DFT results

| Compound | Symmetry | Theory | Result |
|---|---|---|---|
| FeGaMnZn | I-4m2, tetragonal | DFT-r2SCAN | magnetic moment 1.34 μB/atom |
| Cl7Cr2Tl3 | I4/mmm, tetragonal | DFT-HSE06 | calculated Eg (one spin channel) 5.04 eV |
| Al9Ca3Ga2 | Immm, orthorhombic | DFT-r2SCAN | hyperbolic bandwidth 0.00 eV; average interband contribution to Im(ε) in the 800–2500 nm range 47 |
| As2P2Zr7 | Imm2, orthorhombic | DFT-r2SCAN | 4d orbital population per Zr atom (occupied states) 3.2; occupied Zr 4d band centre relative to EF -1.96 eV; 4s orbital population per As atom (occupied states) 1.5; occupied As 4s band centre relative to EF -11.51 eV; 4p orbital population per As atom (occupied states) 3.8; occupied As 4p band centre relative to EF -3.62 eV |
| Ba3O6Rh | C2/m, monoclinic | DFT-r2SCAN | nearest-neighbour Rh–O distance 1.93 Å; nearest-neighbour Ba–O distance 2.55 Å |
| InIr2Si | P2/m, monoclinic | DFT-r2SCAN | imaginary part of the interband dielectric function at 0.5 eV 13; imaginary part of the interband dielectric function at 0.75 eV 11; imaginary part of the interband dielectric function at 1 eV 13; imaginary part of the interband dielectric function at 1.25 eV 14; imaginary part of the interband dielectric function at 1.5 eV 13; imaginary part of the interband dielectric function at 2 eV 14 |
| FeZrBr6 | C2/c | r²SCAN+U+rVV10 | effective hole mass for density of states calculations 8.6 mₑ; effective valence band density of states (300 K) 6.3e+20 per cm³; splitting between the top valence band and the next same-spin band 0.23 eV |
| ordered Ga0.6Al0.4 | Fdd2, orthorhombic | DFT-r2SCAN | bare Drude plasma energy 9.36 eV; minimum unscreened plasma energy over polarizations 9.14 eV; lowest plasmon frequency 14.34 eV; −ε′/ε″ (633 nm) 2.3; percentage of solar radiation absorbed by an opaque slab 10 %; visible light transmittance of a 10 nm film 8 % |